DFT results

transition-state theory on rev-vdW-DF2//r²SCAN+rVV10 run on clean Mo(110), reaction MoO2Cl2 → MoOCl2* + O* at a full inhibitor layer of thiophene (bound by thiophene → C4H4S*; 2.6 per nm²), 1.54 nm² cell, gas at 10 Pa (remark: not checked against measurements; with estimated vibrations) finished: activation energy for reaction out of the adsorbed state from the Arrhenius equation at 400 °C = 0.84 eV, decadic logarithm of the rate coefficient in s⁻¹ for reaction out of the adsorbed state at 400 °C = 6.9, log10 of the reverse rate constant in s⁻¹ at 400 °C = 12.6, log10 of the site-normalized forward reaction rate in s⁻¹ at 400 °C, treating the reaction as irreversible = 4.2
transition-state theory on ωB97M-V//r²SCAN+rVV10 run on methylated amorphous SiO2 as a model for SiOCH, with 2.8 Si–CH3 nm⁻² and 1.4 OH nm⁻², reaction [C4H10O3Si]H* + Ru(EtCp)2 → [C4H10O3Si]Ru(EtCp)* + EtCpH (Ru(EtCp)2 = bis(ethylcyclopentadienyl)ruthenium) at a full inhibitor layer of butyltrihydroxysilane (bound by Si(nBu)(OH)3 → SiC4H11O3* + H*; 2.8 per nm²), less one molecule per cell,, 1.45 nm² cell, gas at 10 Pa (remark: not checked against measurements; an unconfirmed saddle; one patch of a glass that a learned potential made; the slab may have a lower form; with estimated vibrations) finished: activation energy for reaction out of the adsorbed state from the Arrhenius equation at 250 °C = 1.94 eV, decadic logarithm of the rate coefficient in s⁻¹ for reaction out of the adsorbed state at 250 °C = -5.8, log10 of the reverse rate constant in s⁻¹ at 250 °C = 9.0, lg of the reactive collision probability at the surface at 250 °C = -15.8
transition-state theory on r²SCAN+rVV10 run on clean Ru(0001), reaction Hf(MeCp)2Me(OMe) → C14H19HfO* + H* (by C-H scission; Hf(MeCp)2Me(OMe) = methoxo(methyl)bis(methylcyclopentadienyl)hafnium) at a full inhibitor layer of butanal (bound by butanal → C4H7O* + ½ H2; 3.8 per nm²), 1.57 nm² cell, gas at 10 Pa (remark: not checked against measurements; the inhibitors move aside, over an unknown barrier; with estimated vibrations) finished: activation energy for reaction out of the adsorbed state from the Arrhenius equation at 250 °C = 1.39 eV, lg(A/s⁻¹) for the forward reaction of the adsorbed reactant, T = 250 °C = 10.5, decadic logarithm of the rate coefficient in s⁻¹ for reaction out of the adsorbed state at 250 °C = -2.9, lg of the reactive collision probability at the surface at 250 °C = -14.6
transition-state theory on rev-vdW-DF2//r²SCAN+rVV10 run on hydroxylated (-111) surface of monoclinic ZrO2, with 4.5 bridging OH groups per nm², reaction O-H* + MoO2Cl2 → O-MoO2Cl* + HCl at a full inhibitor layer of bis(dimethylamino)dimethylsilane (bound by SiMe2(NMe2)2 + H* → SiC4H12N* + C2H7N; 2.3 per nm²), less one molecule per cell,, 1.33 nm² cell, gas at 10 Pa (remark: not checked against measurements; from a constrained structure, not a true saddle; the true top may be higher; with estimated vibrations) finished: activation energy for reaction out of the adsorbed state from the Arrhenius equation at 400 °C = 0.65 eV, decadic logarithm of the rate coefficient in s⁻¹ for reaction out of the adsorbed state at 400 °C = 8.4, log10 of the reverse rate constant in s⁻¹ at 400 °C = 8.4, lg of the reactive collision probability at the surface at 400 °C = 0.0
transition-state theory on r²SCAN+rVV10 run on amorphous HfO2 with 6.7 OH per 100 Å² of surface, reaction PCl3 → PCl2* + Cl*, 1.19 nm² cell, gas at 10 Pa (remark: this method missed its lab check on sticking probabilities; an unconfirmed saddle; one patch of a glass that a learned potential made; other bonds change too; with estimated vibrations) finished: activation energy for reaction out of the adsorbed state from the Arrhenius equation at 250 °C = 0.28 eV, lg(A/s⁻¹) for the forward reaction of the adsorbed reactant, T = 250 °C = 10.9, decadic logarithm of the rate coefficient in s⁻¹ for reaction out of the adsorbed state at 250 °C = 8.2, log10 of the reverse rate constant in s⁻¹ at 250 °C = -3.5, log10 of the site-normalized forward reaction rate in s⁻¹ at 250 °C, treating the reaction as irreversible = 2.7
transition-state theory on optB88-vdW//r²SCAN+rVV10 run on bare (100) face of TiN, reaction [C4H7O]* + Mo(cht)(CO)3 → [C4H7O]Mo(cht)(CO)2* + CO (Mo(cht)(CO)3 = tricarbonyl(cycloheptatriene)molybdenum) at a full inhibitor layer of butanal (bound by butanal → C4H7O* + ½ H2; 5.6 per nm²), less one molecule per cell,, 1.78 nm² cell, gas at 10 Pa (remark: not checked against measurements; a spectator ligand has slipped on or left its metal; from a constrained structure, not a true saddle; with estimated vibrations) finished: activation energy for reaction out of the adsorbed state from the Arrhenius equation at 250 °C = 1.86 eV, decadic logarithm of the rate coefficient in s⁻¹ for reaction out of the adsorbed state at 250 °C = -7.1, lg of the reactive collision probability at the surface at 250 °C = -18.5
transition-state theory on ωB97M-V//r²SCAN+rVV10 run on a-Si3N4 with 4.3 NH2/nm² and 4.3 NH/nm², reaction NH2* + imidazole → N2C3H3* + NH3, 1.16 nm² cell, gas at 10 Pa (remark: r2SCAN+rVV10 missed its lab check on sticking probabilities; its edge-sharing tetrahedra may be unusually reactive; one patch of a glass that a learned potential made; other bonds change too; the slab has a lower form; with estimated vibrations) finished: activation energy for reaction out of the adsorbed state from the Arrhenius equation at 250 °C = 1.65 eV, decadic logarithm of the rate coefficient in s⁻¹ for reaction out of the adsorbed state at 250 °C = -3.6, log10 of the reverse rate constant in s⁻¹ at 250 °C = -0.1, lg of the reactive collision probability at the surface at 250 °C = -12.6
transition-state theory on optB88-vdW//r²SCAN+rVV10 run on clean Cu(111), reaction SiMe2(tBu)(NMe2) → C8H20NSi* + H* (by C-H scission; SiMe2(tBu)(NMe2) = (tert-butyl)(dimethylamino)dimethylsilane), 0.88 nm² cell, gas at 10 Pa (remark: r2SCAN+rVV10 missed its lab check on sticking probabilities) finished: activation energy for reaction out of the adsorbed state from the Arrhenius equation at 250 °C = 0.89 eV, decadic logarithm of the rate coefficient in s⁻¹ for reaction out of the adsorbed state at 250 °C = 3.2, log10 of the reverse rate constant in s⁻¹ at 250 °C = 12.1, lg of the reactive collision probability at the surface at 250 °C = -6.3
transition-state theory on ωB97M-V//r²SCAN+rVV10 run on amorphous Al2O3 with 7.2 OH per 100 Å² of surface, reaction O-H* + APTES → O-Si(OEt)2(C3H8N)* + EtOH (APTES = (3-aminopropyl)triethoxysilane), 1.11 nm² cell, gas at 10 Pa (remark: r2SCAN+rVV10 missed its lab check on sticking probabilities; crowded by its periodic images; one patch of a glass that a learned potential made; the slab has a lower form) finished: activation energy for reaction out of the adsorbed state from the Arrhenius equation at 250 °C = 1.29 eV, decadic logarithm of the rate coefficient in s⁻¹ for reaction out of the adsorbed state at 250 °C = -0.5, log10 of the reverse rate constant in s⁻¹ at 250 °C = -4.2, lg of the reactive collision probability at the surface at 250 °C = -0.3
transition-state theory on rev-vdW-DF2//r²SCAN+rVV10 run on clean W(110), reaction HfCp(NMe2)3 → C11H22HfN3* + H* (by C-H scission; HfCp(NMe2)3 = (cyclopentadienyl)tris(dimethylamido)hafnium) at a full inhibitor layer of hexanethiol (bound by HexSH → C6H13S* + ½ H2; 6.1 per nm²), less one molecule per cell,, 1.48 nm² cell, gas at 10 Pa (remark: not checked against measurements; from a constrained structure, not a true saddle; the inhibitors move aside, over an unknown barrier; the reference layer relaxed to a lower form; with estimated vibrations) finished: activation energy for reaction out of the adsorbed state from the Arrhenius equation at 250 °C = 5.91 eV, decadic logarithm of the rate coefficient in s⁻¹ for reaction out of the adsorbed state at 250 °C = -48.7, lg of the reactive collision probability at the surface at 250 °C = -62.3
transition-state theory on ωB97M-V//r²SCAN+rVV10 run on amorphous MoO3, OH coverage 4.1 nm⁻² (native MoOx model), reaction O-H* + MoO2Cl2 → O-MoO2Cl* + HCl, 1.46 nm² cell, gas at 10 Pa (remark: r2SCAN+rVV10 missed its lab check on sticking probabilities; an upper limit; from a constrained structure, not a true saddle; one patch of a glass that a learned potential made; with estimated vibrations) finished: activation energy for reaction out of the adsorbed state from the Arrhenius equation at 250 °C = 1.01 eV, decadic logarithm of the rate coefficient in s⁻¹ for reaction out of the adsorbed state at 250 °C = 3.4, lg of the reactive collision probability at the surface at 250 °C = -8.6